HSE06 (partly with r2SCAN force constants) + T-matrix and Boltzmann transport predicts that P on N's site in β-Si3N4 in P63/m (6h N site, charge -2, P relaxed off the site, no free-carrier scattering, 1e20 defects/cm³) (remark: the same calculation in r2SCAN missed its lab check on dopants that give free carriers; the defect's scattering is probably a little low; this method makes the pure crystal's conductivity far too high) has a mean defect-induced phonon scattering rate at 2 THz of 0.82 ns⁻¹, a mean defect-induced phonon scattering rate at 3 THz of 11 ns⁻¹, a mean defect-induced phonon scattering rate at 4 THz of 56 ns⁻¹, a mean defect-induced phonon scattering rate at 6 THz of 200 ns⁻¹, a mean defect-induced phonon scattering rate at 8 THz of 210 ns⁻¹ and a mean defect-induced phonon scattering rate at 12 THz of 200 ns⁻¹.
PBEsol on HSE06 geometries predicts that a titanium–oxygen defect pair (Ti$_{\mathrm{Al}}$–O$_{\mathrm{N}}$) in AlN (charge -1, spin 3/2, about C1 symmetry, nucleus: Ti with 3 N at 2.06 to 2.21 Å and 1 O at 2.16 Å, part of the defect and with the most spin) (remark: transition-metal guests' couplings missed their lab check; much of the isotropic part may be the PAW potential's error; the orbital term is left out, and may be large) has an isotropic hyperfine parameter a for ⁴⁷Ti of 4.86 MHz.
r2SCAN+rVV10//rev-vdW-DF2 gives the reaction cyclo[CCHCHCHCHCHCHCH]* → CHCHCHCHCHCCHCH* on Al/Cu-terminated η2-CuAl(001) (axes b < c < a) (remark: not checked against measurements) a reaction energy for separately adsorbed reactants and products of 0.19 eV.
DFT-r2SCAN gives an extra Rh atom in amorphous TiSi2O6 (charge +3, mean over cells' lowest sites) (remark: a learned potential made the glass) a Bader charge of Rh of 1.41 e and a net spin moment of 0.0 μB.
optB88-vdW//rev-vdW-DF2 gives the reaction 3 MoI4(g) + 2 SiH3N(CH3)2(g) → Mo3Si(s) + SiI4(g) + 2 CH3NCH2(g) + 8 HI(g) (remark: this method missed its lab check, putting depositions too far uphill) a ΔE$_{elec}$ of reaction of 2.82 eV, a free energy change of the reaction at 200 °C, 1 bar of each gas of -1.23 eV, a free energy change of the reaction at 300 °C, 1 bar of each gas of -1.93 eV and a free energy change of the reaction at 400 °C, 1 bar of each gas of -2.63 eV.
RPBE//r2SCAN+rVV10 predicts that the etch step CH2F2(g) → CH2F (on 1 S) + F (on 1 Zn) (CH2F2 breaking its C-F bond) on bare zinc-blende ZnS(110) (1.22 nm² cell) (remark: not checked against measurements) has an E$_a$ from the adsorbed state of 1.47 eV, an E$_{TS}$ relative to the separated reactants of 1.56 eV, a reverse barrier of 0.97 eV and a maximum energy climb along the reaction path, from any state to a later one of 1.56 eV.
DFT-HSE06 predicts that a phosphorus–boron defect pair (P$_{\mathrm{Si}}$–B$_{\mathrm{Si}}$) in HfSiO$_4$ in I4$_1$/amd (lowest-energy structure taken separately for each charge) (remark: the supercell may bias an open shell's anisotropy; not checked against measurements) has an algebraically smallest eigenvalue of P$_{ij}$, the elastic dipole tensor, in the +1 charge state with E$_F$ at the valence-band edge (positive if the crystal expands) of -20.2 eV, an intermediate principal component of the defect elastic dipole in charge state +1, Fermi energy at the valence-band maximum, positive for a defect that expands the host of -11.1 eV and a highest principal component of the elastic dipole tensor, P$_{max}$ (charge state +1, Fermi level at the valence band maximum, positive for expansion of the host) of -4.9 eV.
r2SCAN ΔSCF on r2SCAN+rVV10 geometries gives a surface Hf atom (bonded to 5 F and 2 O, and to O of the adsorbate; 1.0 Å below the adsorbate-free surface's top heavy atom) beside intact adsorbed SiMe3(OMe) on fluorinated m-HfO$_2$($\bar{1}$11) at a coverage of 18.3 F atoms nm⁻² (areal coverage of 0.76 per square nanometer) (remark: its lab check passed, but had no case like this; the surface is metastable, as it has a lower form; a bond of the surface opens; less sure for a transition metal in a compound) a Hf 4f7/2 initial-state shift vs. the substrate line of 1.67 eV.
HSE06 on r2SCAN geometries predicts that an O atom (bonded to 1 Ga and 2 Zn; 3.36 Å from the defect) at an O vacancy with one H 2.4 Å away (charge -1; as H on metal; the missing O was bonded to 4 Zn; the metals nearest to the vacant site are Zn at 1.6 Å, Zn at 1.6 Å, Zn at 1.8 Å, Zn at 2.3 Å and Zn at 3.2 Å) in amorphous Ga-Zn-O with Ga:Zn = 1:5 (remark: such values missed their lab check; a learned potential made the glass; the structure isn't a minimum in HSE06; it may ionize in a larger cell; metals trap two of the electrons, and in HSE06 such forms are almost never as stable as charge +1) has an oxygen-17 quadrupolar coupling C_Q of -4.41 MHz.
r2SCAN ΔSCF predicts that a silicon–fluorine defect pair (Si$_{\mathrm{La}}$–F$_{\mathrm{O}}$) in hexagonal La$_2$O$_3$ (charge 0, on the O site with 4 La at 2.37 to 2.45 Å, atom: O with 1 Si at 1.72 Å and 3 La at 2.51 to 2.75 Å, 1.7 Å from the defect) (remark: such values missed their lab check) has an O 1s BE shift referenced to the same crystallographic site in the pristine host of 0.68 eV, an O 1s core-level binding energy shift relative to the average over O sites in the perfect crystal of 0.81 eV, an initial-state O 1s binding-energy shift with respect to the corresponding site in the pristine crystal of 0.46 eV and a screening contribution to the O 1s binding-energy shift with respect to the corresponding site in the pristine crystal of 0.22 eV.
RPBE//rev-vdW-DF2 gives the conversion of adsorbed CH$_2$C(O)O and adsorbed oxygen into adsorbed CHC(O)O and adsorbed OH on Ir(100) (remark: not checked against measurements) a reaction energy for separately adsorbed reactants and products of -0.41 eV.
r2SCAN-D4//ωB97X-D3(BJ) predicts that the gas-phase addition Mo((CH3)3CN)2Cl2 + Si2H6 → Mo(SiH3NC(CH3)3)((CH3)3CN)(SiH3)Cl2 (remark: not checked against measurements) has a ΔH‡(298 K) relative to separated reactants on the singlet surface of 101.4 kJ/mol.
LC-ωPBE-D3(BJ)/SMD//B3LYP-D4 gives water attack on cluster-modeled SiO$_2$ (Si(OH)F$_2$-OSiH$_3$) with Si-O bond rupture in aqueous solution (associative mechanism, in pure water, 2 extra water molecules treated explicitly) (remark: this method missed its lab check; the change with temperature is unreliable) a log10 of the Eyring rate constant per bond (s⁻¹) in pure water at 80 °C of 3.2 and a log10 of the Eyring rate constant per bond (s⁻¹) in pure water at 160 °C of 3.5.
PBE0-D3(BJ)//ωB97X-D3(BJ) gives the product-complex minimum on the gas-phase potential energy surface for the protolysis NbH$_2$F$_3$ + H$_2$ → NbH$_3$F$_2$ + HF (S = 0) (remark: not checked against measurements) a ΔH(298 K) relative to separated reactants of 83.5 kJ/mol.
DFT-r2SCAN predicts that the recoil ejection of SiH2F from the surface of H-terminated Si(111) (one H per surface Si) after addition of 3.5 HF per nm² (whole SiH$_2$F group kicked along the outward surface normal, 1 Si–Si bond to the surface, group's Si atom 0.64 Å below the topmost atom, 1.15 nm² cell, 0 K) (remark: on a coarse k-mesh that may miss the band edges) has a theoretical initial band gap of the slab (before the kick) of 1.59 eV.
PBEsol on r2SCAN geometries predicts that Nb dissolved in CuAl$_2$ in I4/mcm (chemical potentials bounded by the elemental phases or spontaneous vacancy formation, competing compounds not considered) (remark: the same calculation in r2SCAN missed its lab check) has an activation energy for Al-vacancy-mediated diffusion at equilibrium under Cu-rich conditions, referenced to the most stable site of 1.93 eV and a Q (V_Al mechanism, equilibrium, Al-rich, from the most stable site) of 2.19 eV.
DFT-HSE06 gives mercury replacing germanium in tetragonal GeO$_2$ (charge +1, spin 1/2, about D2h symmetry, nucleus: Ge with 6 O at 1.86 to 1.94 Å, 3.49 Å from the atom with the most spin, mean of 4 alike) a C$_Q$(⁷³Ge) of 18.8 MHz, a quadrupole asymmetry parameter of 0.74 and a net unpaired spin inside the atomic Voronoi polyhedron of 0.000 electrons.
DFT-r2SCAN predicts that a Ga atom (bonded to 4 O; 2.62 Å from the defect) at interstitial H (charge -1; as a hydroxyl; nearest metals Zn at 2.5 Å, Ga at 2.6 Å, Ga at 2.6 Å, Zn at 2.7 Å and Zn at 2.9 Å) in amorphous Ga-Zn-O with Ga:Zn = 1:1 (remark: such values missed their lab check; a learned potential made the glass; metals trap two of the electrons) has a gallium-71 quadrupolar coupling C_Q of -17.0 MHz and a η (EFG) of 0.81.
PBE0-D3(BJ) on r2SCAN+rVV10 geometries gives the reaction Si-O + H2S → Si-SH + H-O of one molecule with one Si-O bond in organosilicate glass (SiCOH) with 25% of its bridges as Si-CH$_2$-Si (Si$_{32}$C$_{16}$O$_{48}$H$_{32}$ model) (single site chosen for a low-energy transition state: bond length 1.64 Å, Si under attack with 3 O and 1 C neighbors, departing O with 2 Si neighbors and a bond angle of 135°) (remark: the same calculation in r2SCAN+rVV10 missed its lab check on reaction energies; the glass is a bond-switching model) an E(product) − E(empty glass) − E(free molecule) of 0.62 eV.
ωB97M-V/SMD//B3LYP-D4 gives TS2 for Si-C bond cleavage in Si(OH)$_3$-CH$_3$ by HF in water, a cluster model of a low-k organosilicate (4 further explicit waters, etchant at 1 mol/L, associative path; at this point: Si-C breaks and 4 H transfers) a Si-C Wiberg bond order (bond to the leaving group) of 0.42, an IAO partial charge of the central Si of 1.88 e and a charge of the departing C atom in the intrinsic atomic orbital basis of -0.89 e.
HSE06 ΔSCF on r2SCAN geometries predicts that an In atom (neighbours O at 2.13, 2.13, 2.16, 2.19, 2.25 and 2.29 Å; nearest metal Ga at 3.08 Å) in amorphous In-Ga-O with In:Ga = 2:1 (defect-free, melt-quenched sample 6) (remark: not checked against measurements; a learned potential made the glass) has an indium 3d core-level binding energy minus its mean value in the film without defects of -0.29 eV.
DFT-HSE06 gives an Se atom replacing the N of an N dangling bond backed by two Si, near the Si$_3$N$_4$ interface on polar GaN faces (interface 1, GaN (0001) (Ga face)/amorphous Si$_3$N$_4$, d = 5.4 Å into the Si$_3$N$_4$) (remark: one site in one model; the defect moves or rebonds away from this site) a total spin magnetic moment (q = +2) of 0.00 μB, a Se–N bond length, the shortest bond of the Se atom, in charge state +2 of 1.845 Å and a q$_{IAO}$(Se), charge state +2 of 0.34 e.
r2SCAN+rVV10 predicts that the reaction Al* + 3 F* + CH4(g) → Al vacancy + AlF2(CH3)(g) + HF(g) at a top Al atom (originally bonded to 6 F) on α-AlF3(01-12) at its sixfold site (1.92 nm² cell) (remark: this method missed its lab check on which materials etch) has a net reaction energy per atom removed of 7.53 eV.
r2SCAN+rVV10 predicts that a parallel bilayer of WGe2N4 in AbBcBbA AbBcBbA stacking (site order: bottom to top, uppercase = anion) (remark: not checked against measurements) has a relative stacking energy (reference: AbBcBbA BcCaCcB) of 83.62 meV per unit cell and a van der Waals gap (distance between facing atomic planes) of 3.453 Å.